Computed values

YV2B6 (P6/mmm) by r²SCAN → magnetization M 0.00 μB/atom